Calculations on CuPdIn (space group C2/m, no. 12) (same cell size and shape as PtPdIn) with SG4 yield a density of states N(E) averaged over approximately EF ± 0.2 eV of 0.399 states/eV per atom.
Calculations on BaTiN₂ (space group P4/nmm, no. 129) with DFT (LDA) yield a V/N of 15.2 Å^3/atom.
With DFT-HSE06, we obtain for Ag₂Ga₂SeSTe₂ (space group C2, no. 5) a density of 5.550 g cm⁻³, a ⟨dNN⟩ of 2.480 Å, an a of 12.81 Å, a b lattice parameter of 6.300 Å, a unit cell dimension c of 6.027 Å and a lattice angle β of the conventional cell of 117.4 °.
Calculations on Hf3ZrS8 (space group P2/m) with PET-OMat-S (machine-learned potential) yield an orientation-averaged phonon thermal conductivity at 300 K of 2.551 W/mK and a κl,avg (300 K, no isotope scattering) of 2.559 W/mK.
Calculations on GaMoO₄F (space group P4/nmm, no. 129) with DFT-HSE06 yield a computed Eg of 4.63 eV.
With DFT (LDA), we obtain for PbAt₂ (space group P6₃mc, no. 186) a lowest zone-center optical phonon frequency (negative if imaginary) of 14.45 cm⁻¹.
With rigid-ion Morse (force field), we obtain for Mg₂ZnO₃ (space group Immm, no. 71) (at 8 gigapascals) a V/N of 9.0 Å^3/atom.
With DFT-r2SCAN, we obtain for Mg₅ZnTe₃Se₃ (space group R3, no. 146) a one-third of the trace of the high-frequency dielectric tensor of 4.995, a static refractive index n(0) averaged over directions of 2.235 and a birefringence (ne − no) of 0.010.